DFT results

According to DD-r²SCAN, Au_{i} in Si (net spin 1 μB at charge 0 and 0 μB at charge -1, in a metastable form at charge 0) (remark: one charge is never the lowest (negative U); from an extrapolated curve; such values missed their lab check) has a reorganisation energy λ for q = -1, starting at the q = 0 equilibrium geometry of 0.74 eV.
According to r²SCAN, interstitial Co in monoclinic HfO2 (P21/c) (net spin 2 μB at charge +1 and 1 μB at charge 0, in a metastable form at charge +1) (remark: such values missed their lab check) has a reorganisation energy λ for q = +1, starting at the q = 0 equilibrium geometry of 1.10 eV, a Huang–Rhys factor S for relaxation in charge state +1 from the geometry of charge state 0 of 47, an effective phonon energy at charge +1, +1/0 configuration coordinate of 19 meV, a reorganisation energy λ for q = 0, starting at the q = +1 equilibrium geometry of 1.26 eV, a Huang–Rhys factor S for relaxation in charge state 0 from the geometry of charge state +1 of 43 and an effective phonon energy at charge 0, +1/0 configuration coordinate of 25 meV.
At the r²SCAN level, Mg_{Si}–V_{N} in β-N4Si3 (P6_3/m) (on the N site with 3 Si neighbours at a mean 1.73 Å, net spin 1 μB at charge 0 and 0 μB at charge -1) (remark: one charge is never the lowest (negative U); from an extrapolated curve; such values missed their lab check) shows a reorganisation energy λ for q = 0, starting at the q = -1 equilibrium geometry of 1.16 eV and a Huang–Rhys factor S for relaxation in charge state 0 from the geometry of charge state -1 of 31.
According to DD-r²SCAN, Ru_{Zr} in monoclinic O2Zr (net spin 2 μB at charge 0 and 1 μB at charge -1) (remark: such values missed their lab check) has a reorganisation energy λ for q = 0, starting at the q = -1 equilibrium geometry of 0.86 eV, a Huang–Rhys factor S for relaxation in charge state 0 from the geometry of charge state -1 of 15, an effective phonon energy at charge 0, 0/-1 configuration coordinate of 51 meV, a reorganisation energy λ for q = -1, starting at the q = 0 equilibrium geometry of 0.89 eV, a Huang–Rhys factor S for relaxation in charge state -1 from the geometry of charge state 0 of 15 and an effective phonon energy at charge -1, 0/-1 configuration coordinate of 51 meV.
According to HSE06, Ir_{Si} in 4H-CSi (P6_3mc) (on the hexagonal site of Si, net spin 2 μB at charge -1 and 3 μB at charge -2) (remark: such values missed their lab check) has a reorganisation energy λ for q = -1, starting at the q = -2 equilibrium geometry of 0.28 eV, a Huang–Rhys factor S for relaxation in charge state -1 from the geometry of charge state -2 of 3.9, an effective phonon energy at charge -1, -1/-2 configuration coordinate of 62 meV, a reorganisation energy λ for q = -2, starting at the q = -1 equilibrium geometry of 0.29 eV, a Huang–Rhys factor S for relaxation in charge state -2 from the geometry of charge state -1 of 3.9 and an effective phonon energy at charge -2, -1/-2 configuration coordinate of 63 meV.
According to DD-r²SCAN, Pb on Si's site in alpha-quartz SiO2 (P3221) (net spin 1 μB at charge -1 and 0 μB at charge -2) (remark: such values missed their lab check) has a reorganisation energy λ for q = -1, starting at the q = -2 equilibrium geometry of 2.16 eV and a reorganisation energy λ for q = -2, starting at the q = -1 equilibrium geometry of 1.93 eV.
At the DD-r²SCAN level, Ru_{Ga} in GaN (net spin 1 μB at charge 0 and 2 μB at charge -1, in a metastable form at charge -1) (remark: a lower electronic state was found; such values missed their lab check) shows a reorganisation energy λ for q = 0, starting at the q = -1 equilibrium geometry of 0.66 eV, a Huang–Rhys factor S for relaxation in charge state 0 from the geometry of charge state -1 of 16, an effective phonon energy at charge 0, 0/-1 configuration coordinate of 35 meV, a reorganisation energy λ for q = -1, starting at the q = 0 equilibrium geometry of 0.64 eV, a Huang–Rhys factor S for relaxation in charge state -1 from the geometry of charge state 0 of 16 and an effective phonon energy at charge -1, 0/-1 configuration coordinate of 34 meV.
At the HSE06 level, Ir_{Al} in alpha-Al2O3 (net spin 2 μB at charge -2 and 1 μB at charge -3) (remark: one charge is never the lowest (negative U); the spin is unsure; such values missed their lab check) shows a reorganisation energy λ for q = -2, starting at the q = -3 equilibrium geometry of 2.50 eV.
According to DD-r²SCAN, Li_{Zn}–V_{In} in GaInO4Zn (P2/m) (with its cations ordered, on the In site with 6 O neighbours at a mean 2.19 Å, net spin 3 μB at charge +1 and 2 μB at charge 0) (remark: the same atoms are lower as another defect; from an extrapolated curve; such values missed their lab check) has a reorganisation energy λ for q = +1, starting at the q = 0 equilibrium geometry of 1.14 eV and a Huang–Rhys factor S for relaxation in charge state +1 from the geometry of charge state 0 of 34.
At the r²SCAN level, V_{Ge} in zinc-blende GeSi (F-43m) (an ordered alloy, net spin 1 μB at charge -1 and 2 μB at charge -2) (remark: the same atoms are lower as another defect; the spin is unsure; such values missed their lab check) shows a reorganisation energy λ for q = -1, starting at the q = -2 equilibrium geometry of 0.08 eV, a Huang–Rhys factor S for relaxation in charge state -1 from the geometry of charge state -2 of 7.1, an effective phonon energy at charge -1, -1/-2 configuration coordinate of 12 meV, a reorganisation energy λ for q = -2, starting at the q = -1 equilibrium geometry of 0.14 eV, a Huang–Rhys factor S for relaxation in charge state -2 from the geometry of charge state -1 of 13 and an effective phonon energy at charge -2, -1/-2 configuration coordinate of 11 meV.
According to HISS, Ga_{i} in monoclinic Ga2O3 (net spin 0 μB at charge +3 and 1 μB at charge +2) (remark: one charge is never the lowest (negative U); such values missed their lab check) has a reorganisation energy λ for q = +3, starting at the q = +2 equilibrium geometry of 1.84 eV, a Huang–Rhys factor S for relaxation in charge state +3 from the geometry of charge state +2 of 47, an effective phonon energy at charge +3, +3/+2 configuration coordinate of 36 meV and an effective phonon energy at charge +2, +3/+2 configuration coordinate of 39 meV.
According to HISS, Ge_{i} in Ge (net spin 0 μB at charge +2 and 1 μB at charge +1) (remark: one charge is never the lowest (negative U); such values missed their lab check) has a reorganisation energy λ for q = +2, starting at the q = +1 equilibrium geometry of 1.07 eV.